Calculated properties

At the r2SCAN molecular dynamics level, one impact of a neutral 15 eV He atom on pristine W(100) (incident along the normal, on a line that passes 0.35 Å from W 1.5 Å below the top and 1.87 Å from W 3.1 Å below the top, slab at 0 K, at the moment of the greatest force on the projectile) (remark: one trajectory, not a mean) shows an instantaneous force on the projectile of 48.1 eV/Å, a separation between the projectile and its nearest W neighbour of 1.15 angstrom, a projectile depth below the topmost host atom (negative if above) of 0.45 angstrom and a projectile kinetic energy of 1.72 eV.
According to r2SCAN molecular dynamics, one impact of a neutral 14.3 eV Xe atom on bare Pt(111) (incident at 45° from the normal, on a line that passes 1.59 Å from Pt at the top and 1.69 Å from Pt at the top, slab at 0 K, at the moment of the greatest force on the projectile) (remark: one trajectory, not a mean) has an instantaneous force on the projectile of 15.7 eV/Å, a separation between the projectile and its nearest Pt neighbour of 2.09 angstrom, a projectile depth below the topmost host atom (negative if above) of -1.71 angstrom and a projectile kinetic energy of 8.94 eV.